When HfZr2NiRh2In3 (Amm2) is calculated with r2SCAN, the Rh 4d orbital occupancy per atom is 8.3, the E_F-referenced center of mass of the occupied Rh 4d partial DOS is -2.78 eV, the In 5s orbital occupancy per atom is 1.1, the E_F-referenced center of mass of the occupied In 5s partial DOS is -6.21 eV, the In 5p orbital occupancy per atom is 2.4 and the E_F-referenced center of mass of the occupied In 5p partial DOS is -2.86 eV.
We ran r2SCAN+rVV10 on Cs₂ZrBr₅Cl (I4mm) and found that its Cs 5p orbital occupancy per atom is 6.0, its centre of gravity of the occupied Cs 5p states with respect to the top of the valence band is -6.50 eV, its Zr 4d orbital occupancy per atom is 2.5, its Br 4p orbital occupancy per atom is 5.5, its centre of gravity of the occupied Br 4p states with respect to the top of the valence band is -1.32 eV and its Cl 3p orbital occupancy per atom is 5.5.
When Na₃TcO₄ (sodium technetium oxide) (P2/c) is calculated with r2SCAN, the Tc 4d orbital occupancy per atom is 4.6, the centre of gravity of the occupied Tc 4d states with respect to the top of the valence band is -4.59 eV, the O 2p orbital occupancy per atom is 5.0 and the centre of gravity of the occupied O 2p states with respect to the top of the valence band is -3.80 eV.
We ran r2SCAN on YbZrAs2 (R-3m) and found that its Yb 5d orbital occupancy per atom is 2.0, its Yb 4f orbital occupancy per atom is 13.7, its E_F-referenced center of mass of the occupied Yb 4f partial DOS is -0.30 eV, its Zr 4d orbital occupancy per atom is 2.8, its As 4s orbital occupancy per atom is 1.4 and its E_F-referenced center of mass of the occupied As 4s partial DOS is -10.95 eV.